Calculated properties

Au$_{7}$Cs$_{4}$Sn$_{2}$ (space group R-3m), Ag replacing Au (6-fold site), 1 in 14 / DFT-PBEsol / DOS within ~0.4 eV of E$_{F}$ 0.257 states/eV per atom
MgZnSSe (space group P3m1), (11-20) surface, 6.0 Å film / DFT (r2SCAN) / EA 3.07 eV
C$_{3}$Ge$_{5}$ (space group P-43m) / PET-OMat-S (machine-learned potential) / formation enthalpy 0.57 eV atom⁻¹
Sn3SiGe4 (space group R3) / DFT (r2SCAN) / density ρ 5.692 g/cm^3 / nearest-neighbor distance averaged over all atoms 2.533 Å / unit cell dimension a 10.29 Å / cell parameter along the c axis 6.441 Å / Ge–neighbour distance averaged over the 4 closest atoms 2.600 Å / Si–neighbour distance averaged over the 4 closest atoms 2.527 Å
Ge$_{3}$N$_{4}$ (space group I-43d), neutral missing N atom, 28-atom cell / HSE03 (remark: doubtful) / M$_{tot}$ per cell 0.250 μ_B / largest atomic spin magnetic moment 0.030 μ_B
FeSbSe$_{3}$ (space group R3), neutral interstitial Sb, 30-atom cell / DFT-PBEsol (remark: doubtful) / M$_{tot}$ per cell 0.042 μ_B / largest atomic spin magnetic moment 2.851 μ_B
HfZrO4 (space group I41/a), (110) surface, 7.1 Å film / DFT-PBEsol / EA 2.22 eV
NiSi$_{2}$Ti (space group Pmmn) / PW91 / theoretical band gap E$_{g}$ 0.00 eV
GeNi$_{8}$Si$_{3}$ (space group Pm), neutral missing Si atom (site 3 of 3), 24-atom cell / DFT (r2SCAN) (remark: doubtful: the average over energy may be far from the value at the Fermi level itself, and can even change the other way) / DOS within ~0.4 eV of E$_{F}$ 0.479 states/eV per atom
GeNa$_{2}$O$_{3}$ (space group Cmc2$_{1}$) / DFT (r2SCAN) (remark: doubtful: it includes the strain energy of another functional's geometry) / formation enthalpy -1.94 eV atom⁻¹
AuAg, (11-20) film, about 9 Å thick ({110} on the underlying cubic axes), with Mg for the outermost Ag / DFT-PBEsol / electron work function 3.96 eV
Al$_{2}$AsP (space group R3m), (11-20) facet, 11.9 Å film / HSEsol / ionization potential (IP) 5.99 eV
HfO$_{4}$Sn (space group Cmmm), (100) facet, 13.7 Å film / DFT-PBE / EA 6.10 eV
CNTi$_{2}$ (space group R-3m) / DFT-PBEsol / DOS within ~0.4 eV of E$_{F}$ 0.310 states/eV per atom
InNiPdSb (space group Pmn2$_{1}$), (100) facet, 7.3 Å film / DFT-PBEsol / DOS within ~0.2 eV of E$_{F}$ 0.440 states/eV per atom
Ba$_{2}$NbS$_{6}$Ti (space group P-3m1), (10-10) facet, 11.7 Å film / DFT-PBEsol / surface energy σ 0.29 J m⁻²
GaLi$_{2}$ (space group Cmcm), Hg replacing Ga, 1 in 12 / vdW-DF2 / DOS within ~0.4 eV of E$_{F}$ 0.266 states/eV per atom
HfO$_{8}$Ti$_{3}$ (space group Cm), neutral missing O atom (site 4 of 8), 36-atom cell, from the pure elements / SevenNet-0 (machine-learned potential) / defect formation energy 5.37 eV
Ge$_{2}$NiPt (space group Pmn2$_{1}$), (010) facet, 16.7 Å film / PW91 / electron work function 4.67 eV
α-quartz GeO$_{2}$, (0001) facet, 5.8 Å film / PBE0@PBE / theoretical band gap E$_{g}$ 4.56 eV; vs experiment: bulk GeO2 (hexagonal, quartz type, P3121): band gap = 6.6 eV
CoHfIrSi$_{2}$ (space group Cmme), (110) facet, 4.8 Å film / SevenNet-0 (machine-learned potential) / surface energy σ 1.51 J m⁻²
ScInAl2N4 (space group Pm) / DFT-PBEsol / static ε$_{r}$ 11.5
NiPdSi$_{4}$ (space group R-3m), (11-20) facet, 5.9 Å film / DFT-PBEsol / electron work function 5.04 eV
cuprite (Cu$_{2}$O) / DFT-PBEsol / theoretical direct band gap 0.313 eV; vs experiment: band gap = 2.1 eV (298 K)